DFT results

- oxygen adatom on (CH3)3CN-precovered molybdenum (110) (2.9 × 10¹⁴ (CH3)3CN per cm²), lateral cell area: 1.75 nm²: rev-vdW-DF2 shortest bond from adsorbate O to surface Mo 2.05 Å
- T-phase (P4mm) KNbO3 (001) layer between two grounded Ir (001) contacts, 17 cation planes thick, ending in NbO2, fcc Ir strained to fit the film, abrupt single-domain model, at the interface that the polarization points toward: r2SCAN+rVV10 (remark: not checked against measurements) distance from the film's outermost cations to the electrode's first plane 1.98 Å, buckling of the electrode's first plane 0.00 Å, Bader charge of the nearer half of the electrode -0.23 e/nm², mean Bader charge of the film's outermost O -1.13 e, greatest height of the film's O beyond its outermost cations -0.12 Å
- the aqueous reaction H3PO4 + Sc(OH)2(OSc(OH)2(H2O))(H2O) → Sc(OH)2(OP(O)(OH)2)(H2O) + Sc(OH)3(H2O), undissociated molecules at 1 mol/L in pure water, no explicit solvent: DLPNO-CCSD(T)/CBS//B3LYP-D4 plus ωB97M-V/SMD solvation (remark: checked against only a few measurements) Gibbs energy of reaction at 25 °C -23.5 kJ/mol
- RhLi4H4 in I4/m, DFT-r2SCAN optimised crystal structure: r2SCAN + Boltzmann transport with a constant relaxation time (remark: this method missed its lab check on Hall coefficients for a constant mean free path; a component's sign depends on the scattering that is assumed) ordinary weak-field Hall coefficient at 295 K (negative if electron-like) (field along a) 0.263 ×10⁻¹⁰ m³/C, ordinary weak-field Hall coefficient at 295 K (negative if electron-like) (field along c) -7.50 ×10⁻¹⁰ m³/C, ordinary weak-field Hall coefficient at 295 K (negative if electron-like) (averaged over directions) -2.32 ×10⁻¹⁰ m³/C
- dried amorphous SiO2, with strained, exposed Si and 1.4 free OH per nm², tricarbonyl(trimethylenemethane)ruthenium adsorbed on a full inhibitor layer of aniline (bound by aniline → C6H6N* + H*; 1.4 per nm²), 1.45 nm² cell: transition-state theory on HSE06-D3(BJ)//r2SCAN+rVV10 (remark: not checked against measurements; one patch of a glass that a learned potential made; the slab has a lower form; with estimated vibrations) Arrhenius activation energy of molecular desorption (250 °C) 0.63 eV, log10 of the rate constant of molecular desorption in s⁻¹ (150 °C) 10.0, log10 of the rate constant of molecular desorption in s⁻¹ (250 °C) 11.5, log10 of the rate constant of molecular desorption in s⁻¹ (350 °C) 12.5
- H2* dissociation to 2 H* on the Ir(111) surface covered with 1.2 EtCp per nm², lateral cell area: 1.61 nm²: RPBE//rev-vdW-DF2 (remark: not checked against measurements) reaction energy (each species adsorbed separately) -0.44 eV
- alpha-Al2O3 in R-3c, vacancy of Al, net spin 3 μB at charge 0 and 2 μB at charge -1: DD-r2SCAN (remark: the spin is unsure) mass-weighted displacement ΔQ between the charge states (0/-1) 1.59 amu^½ Å, largest displacement of an atom between the charge states (0/-1) 0.17 Å
- the reaction SiH2Cl2* → SiHCl2* + H* on Ni/Si-terminated NiSi(111) precovered with 2.6 Si per nm², 1.16 nm² cell: harmonic transition-state theory on r2SCAN+rVV10//rev-vdW-DF2 (remark: the same calculation in rev-vdW-DF2 missed its lab check on clean surfaces' barriers) log10 of the forward rate constant in s⁻¹ (200 °C) 8.6, log10 of the forward rate constant in s⁻¹ (300 °C) 9.1, log10 of the forward rate constant in s⁻¹ (400 °C) 9.5, log10 of the backward rate constant in s⁻¹ (300 °C, per site at unit coverages) 2.5, log10 of the reaction probability per collision from the gas (300 °C) -3.3
- ZnInGaO4 in R3m, Co on In's site, ordered model, neutral, 1e20 defects/cm³, averaged over directions: HSE06 (partly with r2SCAN force constants) + T-matrix and Boltzmann transport (remark: the same calculation in r2SCAN missed its lab check; the real, disordered material conducts heat much less well) lattice thermal conductivity at 200 K 40.1 W/(m K), lattice thermal conductivity at 400 K 16.9 W/(m K), lattice thermal conductivity at 600 K 10.7 W/(m K)
- hydrogen outdiffusion at the rhodium (110) surface, H areal density 1.6 × 10¹⁴ cm⁻², depth 2.15–4.3 Å → 0–2.15 Å, lowest-energy subsurface site in each range, w/o tunneling: RPBE + harmonic transition-state theory on rescaled rev-vdW-DF2 geometries and vibrations log10 of the rate constant in s⁻¹ (200 °C) 8.4, log10 of the rate constant in s⁻¹ (300 °C) 9.1, log10 of the rate constant in s⁻¹ (400 °C) 9.7
- gas-phase dissociative ionization e⁻ + Sn(NEtMe)2 → Sn(NEtMe)⁺ + NEtMe + 2 e⁻: ωB97M-V//ωB97X-D3(BJ) (remark: not checked against measurements) thermochemical threshold energy at 0 K 8.63 eV
- Rh2YGe2 in I4/mmm, DFT-r2SCAN optimised crystal structure: HSE06 + Boltzmann transport with a constant mean free path (remark: the same calculation in r2SCAN missed its lab check) apparent carrier density from the size of the mean Hall coefficient at 295 K 1.99 ×10²² cm⁻³, Hall mobility at 295 K per nm of mean free path 1.79 cm²/(V s)
- gas-phase reaction Hf(NMe2)3(OtBu) → Hf(NMe2)3(OH) + Me2C=CH2: PBE0-D3(BJ) magnitude of the transition state's imaginary frequency 1568 cm-1, C-H distance in the transition state (breaking bond) 1.258 Å, O-C distance in the transition state (breaking bond) 2.158 Å, O-H distance in the transition state (forming bond) 1.417 Å
- hydroxylated bixbyite In2O3(111), with 3.4 bridging OH per nm², reaction OH* + CF3COOH → O2CCF3* + H2O (surface group's replacement), 1.78 nm² cell: r2SCAN+rVV10 (remark: the product isn't quite the equation's) zero-point correction to the reaction energy (from the separated reactants to the separated products) -0.08 eV
- nonpolar o-phase (Pbcn) Hf0.5Zr0.5O2 (010) film with 2 layers of metal ions and vacuum on both sides, indexed with a = 4.9 Å, b = 5.7 Å, c = 5.2 Å, alternating Hf/Zr layers, no adsorbates: r2SCAN+rVV10 (remark: not checked against measurements) energy of the crystal that it was cut from relative to the bulk monoclinic (P21/c) phase 131.9 meV per cation
- CuAl2 in I4/mcm, randomly placed interstitial C atoms, 11.9 per 100 lattice sites, atoms at rest, averaged over directions: PBEsol + Kubo-Greenwood (remark: not checked against measurements) residual resistivity 104 μΩ cm, residual resistivity per defect concentration 8.7 μΩ cm per % of sites